Calculated properties

formula	symmetry	method	birefringence Δn at 315 nm for a photon energy below the direct gap	index of refraction at λ = 315 nm (if hν is below the direct bandgap)
wolframite indium orthoniobate	-	r2SCAN with independent particles and G0W0's gap, at 315 nm	0.122	2.36
RbTiIO6	P312	r2SCAN with independent particles and G0W0's gap, at 315 nm	0.178	1.92